Computed values

## B4 zinc oxide, As-for-O substitution, charge 0, spin 1/2, about Cs symmetry, nucleus: Zn with 3 O at 1.95 to 1.97 Å and 1 As at 2.33 Å, 2.33 Å from the atom with the most spin
HSE06 results
remark: the isotropic part lacks core polarization
⁶⁷Zn Fermi contact parameter a: 9.30 MHz
⁶⁷Zn dipolar hyperfine coupling T (A∥ = a_iso + 2T): 4.30 MHz

## IGZO [P2/m], vacancy-W pair (V_In–W_In), Ga and Zn ordered in rows, charge +1, spin 1/2, on the In site with 6 O at a mean 2.19 Å and the In site with 6 O at a mean 2.19 Å, about C1 symmetry, nucleus: Zn with 5 O at 1.97 to 2.20 Å, 2.02 Å from the atom with the most spin
HSE06 results
remark: the isotropic part lacks core polarization
⁶⁷Zn Fermi contact parameter a: -17.8 MHz
⁶⁷Zn dipolar hyperfine coupling T (A∥ = a_iso + 2T): 1.95 MHz

## diamond cubic Si [Fd-3m], Zn on Si's site next to Zn on Si's site, charge -1, spin 1/2, about C2h symmetry, nucleus: Zn with 3 Si at 2.33 to 2.38 Å and 1 Zn at 2.87 Å, part of the defect, 2.38 Å from the atom with the most spin, mean of 2 alike
DD-PBE0 on HSE06 geometries results
remark: probably depends on the cell's size; the isotropic part lacks core polarization
⁶⁷Zn Fermi contact parameter a: -10.8 MHz
⁶⁷Zn dipolar hyperfine coupling T (A∥ = a_iso + 2T): 5.48 MHz